{"formula": "reduced-density amorphous InGaZnO4 (ρ = 4.75 g cm⁻³)", "case": "O atom (neighbours Zn at 1.89 Å (which has 4 O), In at 2.06 Å (5 O), In at 2.10 Å (5 O)), defect-free, quenched sample 5, 1 eV broadening, energy scale calibrated to ZnO's measured peak", "xc": "r²SCAN with half a core hole", "remark": "not checked against measurements; a learned potential made the glass", "O K-edge XAS peak cross-section (1st of 3 peaks) [Mb]": 0.92, "oxygen K-edge photoabsorption cross section at peak 2 of 3 [Mb]": 0.94, "oxygen K-edge X-ray absorption cross section at peak 3 of 3 [Mb]": 0.94}